DFT results

[r²SCAN-D4//ωB97X-D3(BJ)] gas-phase dissociation MoCl5(OMe2) → MoCl5 + Me2O (remark: not checked against measurements): bond dissociation energy at 0 K = 0.64 eV